Crystal; Space group; Method; Bound on the energy product [kJ/m³]
FeSn; C2/m; r2SCAN+SOC; 129